Calculated properties

interstitial O near the interface of amorphous HfO2 on amorphous InGa3Zn2O8, 3.4 Å into the amorphous HfO2 from interface 2, bonded to 2 Hf + 1 O at charge +2, bonded to 3 Hf at charge -2, Fermi level at the VBM of amorphous InGa3Zn2O8, against O2 molecules; r2SCAN (remark: one site in one model; the defect moves or rebonds away from this site; its depth differs with its charge; not checked against measurements); E_form(q = -1): 1.52 eV; E_form(q = -2): 1.94 eV
SiH₃SiH₂SiH₂ adsorbed on the Si-terminated CoSi₂(111) surface pre-covered by 9.0 Cl nm⁻², 1.12 nm² surface supercell; rev-vdW-DF2 (remark: this method missed its lab check on clean surfaces; the surface itself rearranges; the layer rearranges into a higher form than its reference, and a lower one may exist; may include a further rebuilding of the surface); formation energy referenced to gas-phase SiH₄ and H₂: 0.42 eV